DFT results

formula; space group; system; functional; CBM depth below vacuum [eV]
RuTaAs; F-43m, cubic; (111) slab, top layer As, then Ru, from the bulk band edges; r2SCAN; 4.45